| formula | space group | system | method | remark | a_iso(⁷³Ge) [MHz] | ⁷³Ge anisotropic hf coupling A_aniso (A∥ = A_iso + 2A_aniso) [MHz] |
|---|---|---|---|---|---|---|
| germanium | - | vacancy next to fluorine at an interstitial site, at the measured lattice, charge 0, spin 1/2, about Cs symmetry, nucleus: Ge with 4 Ge at 2.44 to 2.46 Å, 4.03 Å from the atom with the most spin, mean of 2 alike | PBEsol on HSE06 geometries | sensitive to the k-mesh; the isotropic part lacks core polarization | -17.1 | -1.47 |
| rutile GeO2 | P42/mnm | Cr on Ge's site, charge 0, spin 1, about D2h symmetry, nucleus: Ge with 6 O at 1.88 to 1.92 Å, 3.43 Å from the atom with the most spin, mean of 4 alike | r²SCAN on HSE06 geometries | the isotropic part lacks core polarization | -2.09 | -0.13 |
| zincblende Si₀.₅Ge₀.₅ | - | silicon-site yttrium, an ordered alloy, charge 0, spin 1/2, about Cs symmetry, nucleus: Ge with 4 Si at 2.39 to 2.42 Å, 3.19 Å from the atom with the most spin, mean of 2 alike | PBEsol on HSE06 geometries | sensitive to the k-mesh; rough, as it's sensitive to the k-mesh; the isotropic part lacks core polarization | -3.00 | -0.50 |